Simulation summary

monoclinic Ga$_{2}$O$_{3}$, point defect $\mathrm{Fe_{Ga}}$, charge 0, spin 5/2, on the Ga site with 6 O at a mean 2.00 Å, about Cs symmetry, nucleus: O with 2 Ga at 1.83 Å and 1 Fe at 1.96 Å, 1.96 Å from the atom with the most spin
functional: PBEsol on HSE06 geometries
Fermi contact hyperfine coupling a$_{iso}$ of ¹⁷O: -16.9 MHz
axial component of the ¹⁷O hyperfine tensor, (A∥ − A$_{iso}$)/2: -1.49 MHz
oxygen-17 quadrupole coupling constant (QCC): 5.45 MHz
Voronoi spin population of the atom: 0.144 electrons

InGaZnO$_{4}$ (amorphous), O atom (bonded to 3 In; 3.42 Å from the defect) at an O vacancy holding one H (charge +1; as H on metal; the missing O was bonded to 3 In and 1 Zn; nearest metals Zn at 1.8 Å, In at 2.1 Å, In at 2.4 Å, In at 2.5 Å and Ga at 3.6 Å)
functional: LAK on r²SCAN geometries
remark: such values missed their lab check; a learned potential made the glass
NQCC C_Q for ¹⁷O: 4.24 MHz

C$_{2}$H$_{5}$* + O* → CH$_{3}$CH* + OH* step on the (0001) surface of Ru
functional: harmonic transition-state theory on r²SCAN+rVV10//rev-vdW-DF2
remark: the same calculation in rev-vdW-DF2 missed its lab check on barriers
lg(k$_{f}$/s⁻¹) at 200 °C, site-normalised, unit coverages: -0.9
lg(k$_{f}$/s⁻¹) at 300 °C, site-normalised, unit coverages: 1.5
lg(k$_{f}$/s⁻¹) at 400 °C, site-normalised, unit coverages: 3.3
log10 of the site-normalized backward rate constant in s⁻¹ at unit coverages, 300 °C: 3.4

gas-phase reaction GaMe2(Me-amd) → GaMe2 + Me-amd, Me-amd: N,N'-dimethylacetamidinato
functional: ωB97M(2)//PBE0-D3(BJ)
remark: not checked against measurements
bond dissociation enthalpy at 298 K: 414.8 kJ mol⁻¹

a single Mo adatom on Mo(110) with Si in a quarter of its top layer
functional: transition-state theory on RPBE with r²SCAN+rVV10's prefactor
remark: not checked against measurements; the added element's arrangement is assumed; the prefactor is assumed, and may be tenfold off
exchange rate per path with a surface atom at 25 °C: 0.59 s⁻¹
exchange rate per path with a surface atom at 100 °C: 220 s⁻¹
exchange rate per path with a surface atom at 250 °C: 190000 s⁻¹
exchange rate per path with a surface atom at 400 °C: 8e+06 s⁻¹

Ta(NMe2)5 adsorbed on hydroxylated monoclinic ZrO2(-111), with 4.5 bridging OH per nm², coverage 0.75 per nm², intact
functional: ωB97M-V//r²SCAN+rVV10
remark: not checked against measurements; at best metastable, as a reacted form is lower in r2SCAN+rVV10; a bond of the surface opens
binding energy to the surface (negative if bound): -1.56 eV

gas-phase ligand exchange between NiCl$_{2}$ and Si$_{2}$H$_{6}$ to form NiHCl and SiH$_{3}$SiH$_{2}$Cl
functional: transition-state theory with Eckart tunneling on ωB97M-V//ωB97X-D3(BJ)
remark: not checked against measurements
log10 of the fraction of collisions leading to reaction at 100 °C (high-pressure limit): -10.1
log10 of the fraction of collisions leading to reaction at 200 °C (high-pressure limit): -8.9
log10 of the fraction of collisions leading to reaction at 300 °C (high-pressure limit): -8.1
log10 of the fraction of collisions leading to reaction at 400 °C (high-pressure limit): -7.5

aqueous cleavage of the B-O bond of B(OH)2-OSi(OH)3 (a cluster model of borosilicate glass) by HF with H3PO4, 3 further explicit waters, etchant at 1 mol/L, its parts already together, associative path
functional: PBE0-D3(BJ)/SMD//B3LYP-D4
remark: this method missed its lab check; the change with temperature is unreliable
log₁₀(k$_{TST}$/s⁻¹) per bond (80 °C, [preassociated etchant] = 1 M): 4.1
log₁₀(k$_{TST}$/s⁻¹) per bond (160 °C, [preassociated etchant] = 1 M): 3.6